compound & symmetry & case & expt. & functional & remark & result \\
\hline
orthorhombic ordered GaP$_{0.5}$As$_{0.5}$ & Pmn2$_{1}$ & (001)-plane biaxial strain: +2% & - & mBJ & - & hole mass (harmonic mean over directions) 0.243 m_e \\
cubic Ni$_{4}$Mn$_{3}$SnO$_{12}$ & Im-3 & - & - & r²SCAN & - & magnetic moment 0.82 μB per atom \\
NbFeSb & F-43m & - & - & MACE-MPA-0+D3(BJ) (machine-learned potential) & - & lowest optical phonon at the zone centre (negative if imaginary) 198.1 cm⁻¹ \\
BaCaTi2O6 & P4/mmm & -1.2% biaxial strain in the (110) plane & - & LDA & - & strain normal to the (110) plane 0.796 % \\
SnGe2O6 & C222 & - & - & MACE-MPA-0 (machine-learned potential) & - & volume 18.7 Å³ per atom \\
rhombohedral Li$_{2}$IrOsO$_{6}$ & R3 & - & - & LDA & - & density of states within about 0.2 eV of the Fermi level 0.429 states/eV per atom \\
GeSi3 & R3m & +3% biaxial strain in the (0001) plane, other dimensions held & - & GGA-PBE & - & lowest optical phonon at the zone centre (negative if imaginary) 97.07 cm⁻¹ \\
hexagonal Li3P & P63/mmc & - & density = 1.43 g/cm³ (Na3As type, 298 K), a = 4.27 Å (hP8) & GGA-PBEsol & - & density 1.500 g/cm³; mean distance to the nearest neighbour 2.458 Å; lattice constant a 4.201 Å; lattice constant c 7.505 Å; mean distance from the P site to its 11 nearest neighbours 2.604 Å \\
tetragonal strontium peroxide & I4/mmm & - & formation enthalpy = -633.5 kJ/mol (tetragonal, 298 K) & MACE-MPA-0 (machine-learned potential) & - & formation energy -2.06 eV per atom \\
monoclinic CoNiSi$_{4}$ & C2/m & - & - & r²SCAN & - & density of states within about 0.4 eV of the Fermi level 0.177 states/eV per atom \\
monoclinic ordered Sc$_{0.5}$Al$_{0.5}$N & C2/m & uniaxial strain ε = -3% along [001] & - & PET-OMat-S (machine-learned potential) & - & energy relative to the unstrained cell 10.54 meV/atom; uniaxial stress, positive in tension -11.35 GPa \\
tetragonal Fe$_{3}$Cu$_{5}$ & P4mm & - & - & MACE-MPA-0 (machine-learned potential) & without LO-TO splitting & highest zone-center phonon 216 cm⁻¹ \\
tetragonal CuZrWO$_{6}$ & P4$_{2}$nm & (110)-plane biaxial strain: +2% & - & GGA-PBEsol & doubtful & energy relative to the unstrained cell 8.707 meV/atom \\
trigonal Sc$_{2}$Al$_{3}$BN$_{6}$ & P3m1 & - & - & GGA-PBE & - & computed band gap 2.49 eV \\
cubic Rb$_{3}$Bi & Fm-3m & uniaxial strain ε = -0.8% along [110] & - & RPBE & - & volume 50.9 Å³ per atom \\
rhombohedral CaAl$_{2}$HfO$_{6}$ & R32 & - & - & LDA & doubtful: it includes the strain energy of another functional's geometry & formation energy -3.51 eV per atom \\